Computed values

Task: estimate the revTPSS result for Mn3Ta5 [P4/mmm].
Answer: ΔE_f -0.22 eV per atom

Q: What does r2SCAN+D4 give for SiTeS [P2_1/c]?
A: The ΔE_f is -0.40 eV per atom.

Q: What does r2SCAN+rVV10 give for Zn4CsAs3 [P4/mmm]?
A: The ΔE_f is -0.40 eV per atom.

Task: estimate the r²SCAN result for BaCa2MgSi2O8 [P-3].
Answer: ΔE_f -3.27 eV per atom

Task: estimate the r2SCANh result for stillwellite-type PbBPO5.
Answer: ΔE_f -2.30 eV per atom

Task: estimate the r²SCAN result for Sc4CO [Imma].
Answer: ΔE_f -1.38 eV per atom

Task: estimate the r²SCAN result for TlNa3 [I4/mmm].
Answer: ΔE_f -0.10 eV per atom

Q: What does r²SCAN give for ZnMg3Li [Cmcm]?
A: The ΔE_f is -0.10 eV per atom.

Task: estimate the vdW-DF-cx result for AsSeS [C2/m].
Answer: ΔE_f -0.05 eV per atom

Task: estimate the rev-vdW-DF2 result for WNb3Se2S6 [Imm2].
Answer: ΔE_f -1.00 eV per atom

Q: What does r2SCANh give for Ti6BaO13 [C2/m]?
A: The ΔE_f is -3.35 eV per atom.

Q: What does PBE0 give for ScAlO3 perovskite [Pnma]?
A: The ΔE_f is -3.44 eV per atom.